First-principles data

monoclinic Lu12BiSb3O28 (C2/m, No. 12) by r2SCANh => calculated band gap including spin-orbit coupling 3.38 eV, ρ 9.28 g cm⁻³, signed distance to the hull of all other phases (positive above) 3 meV per atom
zinc-blende CdTe (F-43m) by r2SCAN+rVV10 => elongation ratio of the Wulff shape 1, flatness of the crystal's equilibrium form 1, ⟨γ⟩_Wulff 0.376 J m⁻², 5 nm particle formation energy -0.414 eV/atom, sphericity Ψ of the equilibrium particle shape 0.92
FeB-type TiSi (Pnma, No. 62), element: H by r2SCAN meta-GGA => avg. E_bind per interstitial H atom -0.35 eV, volume expansion upon H insertion 0.9 %, number of H atoms inserted per formula unit 0.25
orthorhombic Rh2As (Pnma, No. 62) by DFT (PBEsol) => atomic volume 14.0 Å³/atom
NiAs-type PtSn by DFT (PBEsol) => modulus of rigidity 48 GPa, modulus of elasticity 131 GPa
monoclinic Ca8Mn15SnSb16 (Cm, No. 8), element: Sn by a learned potential, harmonic, on a structure that the potential relaxed and DFT didn't => wavenumber of the lowest-lying q = 0 optical phonon computed with an ML potential (negative for an unstable mode) 38 1/cm, maximum phonon frequency at Γ from a machine-learned interatomic potential (no NAC) 198 1/cm, phonon ω_min over cell-doubling q (ML potential, < 0 if imaginary) 29 1/cm, largest imaginary phonon frequency from a machine-learning potential (given as negative, 0 if none) 0 1/cm, highest phonon wavenumber calculated with a machine-learning force field 199 1/cm, ⟨ω_ph⟩ (ML potential) 128 1/cm
triclinic LiV40C16 (P1, No. 1), nonmagnetic calculation by r2SCAN meta-GGA => calculated band-gap energy 0.00 eV
monoclinic Ca2Al2Ge3 (C2/m, No. 12) by r2SCAN meta-GGA => atomic volume 22.7 Å³/atom
rhombohedral BaNi3V2O8(OH)2 (R-3m, No. 166) by r2SCAN+U => magnetization M 0.00 μ_B/atom
K2NiF4-type Ba2ZrO4, (001) surface by band alignment in G0W0 (on r2SCAN's bands) => one-shot GW electron affinity at the most stable facet -0.06 eV
monoclinic Fe5Sn (C2/m, No. 12), (11-1) surface by r2SCAN meta-GGA => E_vac − E_F 3.85 eV
rhombohedral In2SnTe (R3m, No. 160), neutral Te vacancy defect, Te-rich chemical potentials by r2SCAN+rVV10 => defect formation energy 2.05 eV